{"compound": "AgCd2GaO4", "space_group": "I-42m, tetragonal", "method": "DFT (r2SCAN)", "mean Bader atomic volume of silver [Å3]": 20.3, "mean Bader atomic volume of cadmium [Å3]": 16.7, "mean Bader atomic volume of gallium [Å3]": 8.8, "mean Bader atomic volume of oxygen [Å3]": 14.0}